Computed values

Within HISS, the (010) surface of MgMnBi2S4Br2 (C2/m) (7.8 Å film) (remark: not the ground state) is found to have an ionisation energy of 6.7 eV.